Calculations on TaZr2TiSi8 in Amm2, #38 with PET-OMAD-S (machine-learned potential) yield an average volume per atom of 15.2 Å3/atom.